Q: What does PET-OMAD-S (machine-learned potential) give for Ta2Nb4As3Sb3 in Cm?
A: The formation energy is -0.4 eV/atom.

Task: estimate the DFT (PBEsol) result for NaAgSe in Cmme.
Answer: lattice constant a 6.945 Å, lattice constant b 8.227 Å, lattice constant c 5.617 Å, density 4.342 g/cm³ and mean distance to the nearest neighbour 2.600 Å

Task: estimate the DFT-LDA result for FeTe5 in Cmmm.
Answer: magnetic moment 0.3 μB/atom

Task: estimate the PBEsol+DMFT result for Sc2FeGa4Sn2 in I4/mmm.
Answer: largest lasting moment of a d shell in the paramagnet 0.167 μB, largest instantaneous moment of a d shell 1.713 μB and mass enhancement of the quasiparticles 1.155

Q: What does LAK give for Pb3ZrTi2O9 in Cm?
A: The calculated band gap is 2.8 eV.

Task: estimate the DFT-LDA result for CaPd5AlGa in Fmm2.
Answer: density of states within about 0.4 eV of the Fermi level 0.344 states/eV per atom

Task: estimate the r2SCAN meta-GGA result for CoNi3Se4 in P-43m (-0.5% biaxial strain in the (110) plane).
Answer: magnetic moment 0.2 μB/atom

Q: What does PET-OMat-S (machine-learned potential) give for Rh4Co5Ni in P-6m2?
A: The shear modulus (Hill average) is 100.7 GPa, the Young's modulus (Hill average) is 258.6 GPa, the elastic constant C11 is 355.2 GPa, the elastic constant C12 is 133.8 GPa, the elastic constant C13 is 114.0 GPa and the elastic constant C33 is 362.8 GPa.